Computed values

the aqueous reaction HCl + Hf(OH)3(OHfF(OH)2) → HfFCl(OH)2 + Hf(OH)4, undissociated molecules at 1 mol/L in pure water, no explicit solvent / ωB97M-V/C-PCM//B3LYP-D4 (remark: checked against only a few measurements) / Gibbs energy of reaction at 25 °C: -33.4 kJ/mol
4H-SiC [P63mc], As on Si's site next to F on C's site, in its lowest form at each charge / hybrid DFT (HSE06) (remark: not checked against measurements) / transition level above the valence band top at a hydrostatic volume change of -1.5% (+2/+1): 2.018 eV / transition level above the valence band top at a hydrostatic volume change of +1.5% (+2/+1): 1.955 eV / transition level above the valence band top at +2% biaxial strain in the (001) plane (+2/+1): 1.799 eV / transition level above the valence band top at -1% strain under uniaxial stress along [100] in the most favourable orientation (+2/+1): 1.981 eV / transition level above the valence band top at +1% strain under uniaxial stress along [100] in the most favourable orientation (+2/+1): 1.962 eV
HfSiO<sub>4</sub> [I4<sub>1</sub>/amd], N<sub>O</sub>, charge +2, spin 1/2, about C1 symmetry, nucleus: O with 1 Si at 1.60 Å and 2 Hf at 2.14 to 2.31 Å, 2.8 Å from the atom with the most spin / hybrid DFT (HSE06) (remark: a lower, rearranged state exists) / isotropic ¹⁷O hyperfine coupling a: -3.66 MHz / axial ¹⁷O hyperfine coupling b (A∥ = a + 2b): -4.61 MHz / quadrupole coupling eQVzz/h of ¹⁷O: -2.82 MHz / field-gradient asymmetry η: 0.81 / net spin on the atom (in its Voronoi cell): 0.024 electrons / net s spin on the atom (in its PAW sphere): 0.001 electrons
reaction Si(CH3)(OC(CH3)(CHC(CH3)(O)))* → acac* + SiCH3* on Mo(110), acac: acetylacetonate / RPBE//rev-vdW-DF2 (remark: not checked against measurements) / reaction energy (each species adsorbed separately): -0.95 eV